gas-phase dissociative ionization e⁻ + BMe2(NEt2) → BMe2⁺ + NEt2 + 2 e⁻ by r²SCAN-D4//ωB97X-D3(BJ) (remark: not checked against measurements) -> reaction threshold energy from thermochemistry at 0 K 10.96 eV
interfacial Mn in the Ru(0001)/β-Si3N4(0001) coincidence-lattice supercell, one solute atom per 1.58 nm², matched at 25:3 surface cells, rotated by 30°, Si3N4 strained by 2.6% and 2.6% by RPBE (remark: the same calculation in r2SCAN missed its lab check; an idealized interface, with no sites tried inside the Si3N4; includes a transfer of charge that parted faces wouldn't have) -> free-surface minus interface segregation energy per solute atom (Rice-Wang, negative = embrittling), with the solute on the Si3N4 fracture surface 0.31 eV
L12 NbRh3 by r²SCAN+SOC (remark: not checked against measurements) -> combined area of the spin-up and spin-down Fermi surfaces 32.1 Å⁻², average carrier speed at the Fermi level 6.36 ×10⁵ m/s, density of states at the Fermi level 0.500 states/(eV atom)
aluminum (100) surface, bare before adsorption, with 3.1 × 10¹⁴ F atoms/cm² adsorbed, 1.27 nm² cell by RPBE//r²SCAN+rVV10 (remark: a rebuilt layer, which a real surface needn't reach; r2SCAN+rVV10 missed its lab check on level shifts) -> electron work function 4.41 eV, ΔΦ relative to the unmodified surface 0.18 eV
Mg–Tc pair (neutral atoms, isolated), lowest electronic state found, relative to the separate atoms by scalar-relativistic MP2 (remark: not checked against measurements) -> interaction energy at a separation of 2.4 Å 0.157 eV
O2/graphene (one molecule, free-standing sheet, one C6 ring missing, 6 rim C replaced by O), in its physisorption well on the way out by r²SCAN+rVV10 -> centre-of-mass height above the mid-plane of the sheet 1.96 Å, centre-of-mass distance from the centre of the defect measured parallel to the sheet 0.45 Å, acute angle between the molecule's axis and the sheet's normal 55 degrees, Bader charge of the molecule -0.01 e, shortest distance from the molecule's O to the sheet's O 3.09 Å, O-O bond length in the molecule 1.224 Å
clean GaAs(001)-c(4×4)β surface, reaction Si2H6(g) → SiH3* + SiH3* (dissociative adsorption) at the two atoms of one dimer (bare As and bare As), the dimer is the middle one of its block, 1.28 nm² cell by r²SCAN+rVV10 (remark: other bonds change too) -> R_Si–As (product, shorter of two bonds formed) 2.37 Å, d(Si–As) in the product (longer of the two new bonds) 2.42 Å
indium gallium zinc oxide (No. 160), Si atom occupying a Zn lattice site, ordered model, charge +2, no free-carrier scattering, 1e20 defects/cm³, averaged over directions by PBEsol (partly with r²SCAN force constants) + T-matrix and Boltzmann transport (remark: the same calculation in r2SCAN missed its lab check on dopants that give free carriers; the real, disordered material conducts heat much less well) -> κ_lat at 300 K with the defects modeled as pure mass disorder 22.3 W m-1 K-1